Simulation summary

| Formula | Symmetry | System | Method | Remark | Bulk modulus K [GPa] |
|---|---|---|---|---|---|
| Al8Ge | I4/mmm | - | DFT (PBEsol) | - | 80 |
| Mn2CoSi | F-43m | - | PET-OMat-S (machine-learned potential) | doubtful: the cell is unstable against strain in DFT | 211 |
| Pd5In | C2/m | - | PET-OMat-S (machine-learned potential) | - | 148 |
| iron digermanide | P4/mmm | magnetic ordering: ferromagnetic | DFT (PBEsol) | - | 141 |
| Li4ZrS4 | I-42m | - | DFT (r2SCAN) | - | 26 |
| MgZrCd | P4/nmm | - | hybrid DFT (HSE06) | - | 63 |
| Rb2SnBr2I2 | I4/mmm | - | PET-OMAD-S (machine-learned potential) | - | 13 |
| HfAlN | P4/nmm | - | PET-OMat-S (machine-learned potential) | - | 170 |
| LiTaIrAl | F-43m | - | optB86b-vdW | - | 185 |
| LaAlWO6 | P312 | - | PET-OMat-S (machine-learned potential) | - | 139 |
| Ni12AlBi3 | P4/mmm | - | SevenNet-0 (machine-learned potential) | - | 143 |
| ScCo2Ga4 | R-3m | - | DFT (PBEsol) | - | 131 |